Q: What does PET-OMat-S (machine-learned potential) give for In5GaP6 [P3m1] (+2% biaxial strain in the (0001) plane, other dimensions held)?
A: The strain energy per atom is 8.882 meV per atom and the ⟨σ_∥⟩ (tension positive) is 2.659 GPa.

Task: estimate the BLYP result for Zn2Cu2Pb3P4 [P-3m1].
Answer: density of states within about 0.4 eV of the Fermi energy 0.207 states/eV per atom

Q: What does MACE-MPA-0 (machine-learned potential) give for Al3Ru6Y2B [P-6m2] (remark: without LO-TO splitting)?
A: The ω_max(Γ) is 433 1/cm.

Q: What does r2SCAN give for Pt12Ni3CuNb8 [R-3m]?
A: The mass density is 14.76 g/cc, the ⟨d_NN⟩ is 2.617 Å, the lattice parameter a is 10.44 Å, the lattice parameter c is 11.87 Å and the mean first-shell distance at the Pt site is 2.704 Å.

Task: estimate the HSE06 result for NiTiC2 [P4/nmm].
Answer: lowest ω_opt(Γ) (< 0 if imaginary) -79.45 1/cm

Task: estimate the SevenNet-0 (machine-learned potential) result for Ru2ReSb [I4/mmm].
Answer: mean atomic volume 16.0 Å3/atom

Task: estimate the MACE-MPA-0 (machine-learned potential) result for Ba2OsBiO6 [R-3] (remark: doubtful: the cell is unstable against strain in DFT).
Answer: elastic stiffness c44 38.26 GPa, Hill-averaged Poisson ratio 0.406, aggregate compressional wave velocity V_P 4.518 km/s, polycrystalline shear wave velocity 1.795 km/s and θ_D from elastic constants 240.9 K

Q: What does r2SCAN give for Nb3Au5 [P4/mmm]?
A: The density of states within about 0.2 eV of the Fermi energy is 0.721 states/eV per atom.

Q: What does GW (G₀W₀@r2SCAN) give for Al2Ga6Se5S3 [P3m1]?
A: The theoretical energy band gap is 2.09 eV.

Q: What does PBEsol give for Bi2AuCuSr4 [P4/mmm]?
A: The compression modulus is 38 GPa.

Task: estimate the PBEsol result for FeBaSeO6 [C2] (↑↓↑↓ spin order).
Answer: net magnetic moment μ 0.00 μB/atom

Q: What does MACE-MPA-0 (machine-learned potential) give for Ba3P2O2S6 [P-3m1]?
A: The elastic stiffness c44 is 14.92 GPa, the Hill-averaged Poisson ratio is 0.358, the aggregate compressional wave velocity V_P is 3.703 km/s, the polycrystalline shear wave velocity is 1.740 km/s and the θ_D from elastic constants is 198.0 K.

Q: What does HSE06 give for YAg2In2 [I4/mmm]?
A: The lowest ω_opt(Γ) (< 0 if imaginary) is 65.32 1/cm.

Task: estimate the PET-MAD-S 1.6+D3(BJ) (machine-learned potential) result for P2S3 [P2_1/c].
Answer: E_f -0.26 eV atom⁻¹
Measurements on P2S3 (phase not stated) find a formation enthalpy of -19.2 kcal/mol (relative to white phosphorus).

Task: estimate the PET-OMat-S (machine-learned potential) result for YbBiO4 [I41/amd] (remark: doubtful: the cell is unstable against strain in DFT).
Answer: elastic stiffness c11 169.9 GPa, elastic stiffness c12 51.51 GPa, elastic stiffness c13 84.16 GPa, elastic stiffness c33 272.3 GPa and elastic stiffness c44 37.64 GPa

Q: What does PBEsol give for Li2MgSiS4 [I-42m]?
A: The lowest ω_opt(Γ) (< 0 if imaginary) is 110.7 1/cm, the mean high-frequency relative permittivity is 4.317, the orientationally averaged refractive index in the long-wavelength limit is 2.078 and the birefringence (n_e − n_o) is -0.024.

Q: What does PET-OMat-S (machine-learned potential) give for VInCd2As4 [I-4] (+1.5% (001) biaxial strain)?
A: The mean atomic volume is 27.5 Å3/atom.

Task: estimate the PBEsol result for Mg6S3SeTe2 [Cm].
Answer: E_f -1.15 eV atom⁻¹

Task: estimate the r2SCAN result for Ga2In3N2As3 [Cm].
Answer: E_f -0.18 eV atom⁻¹

Task: estimate the r2SCAN result for BiBa3As4 [Immm] (+2.25% strain applied along the [001] axis).
Answer: maximum first-shell bond length around arsenic 2.445 Å and mean strain normal to the load axis -0.658 %

Task: estimate the HSE12s result for Al2MoNb3C2 [P3m1].
Answer: theoretical energy band gap 0.00 eV

Task: estimate the HSE06 result for ordered In0.875Al0.125Sb [Amm2] (-3% strain applied along the [010] axis).
Answer: lattice parameter a 9.203 Å, b-axis length 8.919 Å, lattice parameter c 13.16 Å, mass density 5.550 g/cc, ⟨d_NN⟩ 2.763 Å and shortest In–neighbor distance in the first coordination shell 2.795 Å

Task: estimate the PBEsol result for Cd2Pb3S5 [I4/mmm] (-1.5% (100) biaxial strain) (remark: doubtful: the gap is so narrow that the bands may be inverted).
Answer: harmonic mean of the directional hole effective masses 0.215 m_0

Q: What does ωB97X give for HBr3 [P2_1/m]?
A: The theoretical energy band gap is 7.00 eV.